We ran MACE-MPA-0 (machine-learned potential) on CoAsP (space group P21/c, #14) and found that its formation enthalpy is -0.44 eV atom⁻¹.

We ran HSE06 on the (100) face of In2Al3P2As3 (space group Imm2, #44) (t_film = 4.1 Å) and found that its EA is 3.38 eV.